Computed values

Compound  System  Functional  Remark  Lower limit of log10 of the uptake rate on TiN(100) over that on SiO2 (350 °C)  Upper limit of log10 of the uptake rate on TiN(100) over that on SiO2 (350 °C)
clean TiN(100) vs. a-SiO<sub>2</sub> with 4.1 OH/nm²  initial uptake of (cyclopentadienyl)tris(dimethylamido)zirconium with no inhibitor, precursor pressure of 10 Pa  transition-state theory on rev-vdW-DF2//r²SCAN+rVV10 (no better than guessing on published processes)  this method missed its lab check on sticking probabilities; first steps on ideal surfaces, not a film's selectivity; one patch of a glass that a learned potential made; the limits are for a further step that takes 1 s or no time; the slab has a lower form; this approach missed its lab check on selectivity; uptake on SiO2 may be too high; uptake on TiN(100) may be too high  -3.7  -2.7